| compound | space group | system | method | remark | result |
|---|---|---|---|---|---|
| NiMn5O12 | C2/m | - | r2SCAN+U+rVV10 and HSE06 | - | electronic permittivity 6.84; ionic permittivity 6.95; refractive index 2.62; birefringence 1.203; reflectance below the gap 0.200; electronic polarisability 29.3 Å³ per formula unit |
| Cd1 Cu2 S3 Se1 Sn1 | Cm | - | r2SCAN | - | vibrational free energy (50 K) 31 meV/atom; vibrational free energy (100 K) 26 meV/atom; vibrational free energy (200 K) 5 meV/atom; vibrational free energy (298 K) -27 meV/atom; vibrational free energy (600 K) -167 meV/atom; vibrational free energy (1000 K) -412 meV/atom |
| cubic Laves phase TaCr$_{2}$ | - | - | r2SCAN | - | mean on site force constant (Ta) 201 N/m; mean on site force constant (Cr) 203 N/m |
| CoPdO$_{2}$ delafossite | - | - | r2SCAN+U | - | mean phonon frequency (Co) 363 cm-1; mean phonon frequency (Pd) 176 cm-1; mean phonon frequency (O) 584 cm-1 |
| Ag2GaAlS4 | I-4 | - | HSE06 | - | electronic permittivity 5.35; refractive index 2.31; birefringence 0.062; reflectance below the gap 0.157; electronic polarisability 24.1 Å³ per formula unit |
| Gd2 Mo1 O6 | I4$_{1}$/acd | - | r2SCAN | - | highest phonon frequency 916 cm-1; mean phonon frequency 347 cm-1; Debye temperature of the mean phonon frequency 665 K; widest phonon gap 149 cm-1; zero point energy 64.5 meV/atom; isochoric specific heat at 298 K 0.342 J/(g K) |
| ordered Mg$_{0.5}$Cd$_{0.5}$Te$_{0.5}$Se$_{0.5}$ | R3m | - | r2SCAN and r2SCAN+rVV10 | signs depend on the cell's orientation | electrons' part of the Pockels coefficient (r33) 3.39 pm/V; electrons' part of the Pockels coefficient (r22) -1.86 pm/V; electrons' part of the Pockels coefficient (r13) -0.53 pm/V; electrons' part of the Pockels coefficient (r51) -0.54 pm/V |
| ordered Sr$_{0.8}$Ca$_{0.2}$O | I4/m | absolute temperature 300 K | r2SCAN | - | frequency below which heat is carried in 100 nm grains (50%) 80 cm-1; frequency below which heat is carried in 100 nm grains (90%) 197 cm-1 |
| Sr2Fe2OSe2F2 | I4/mmm | - | r2SCAN | - | highest phonon frequency 477 cm-1; mean phonon frequency 188 cm-1; Debye temperature of the mean phonon frequency 360 K; widest phonon gap 6 cm-1; zero point energy 34.9 meV/atom; isochoric specific heat at 298 K 0.415 J/(g K) |
| Ba2 Co1 Nb1 O6 | I4/mmm | - | r2SCAN+U | - | rms displacement along one axis at 298 K (Ba) 0.074 Å; rms displacement along one axis at 298 K (Co) 0.070 Å; rms displacement along one axis at 298 K (Nb) 0.060 Å; rms displacement along one axis at 298 K (O) 0.081 Å |
| F6 Fe1 Hf1 | Immm | - | r2SCAN+U | - | net magnetic moment 0.0 μB/atom |
| βII-Li$_{2}$ZnSiO$_{4}$ | - | - | r2SCAN | signs depend on the cell's orientation | second-harmonic coefficient (d33) 0.72 pm/V; second-harmonic coefficient (d32) -0.28 pm/V; second-harmonic coefficient (d31) -0.02 pm/V |